{"compound": "tetragonal N₃Y₄", "space_group": "I4/mmm", "method": "DFT-r2SCAN", "mean Bader charge (Y) [e]": 1.66, "mean Bader charge (N) [e]": -2.03}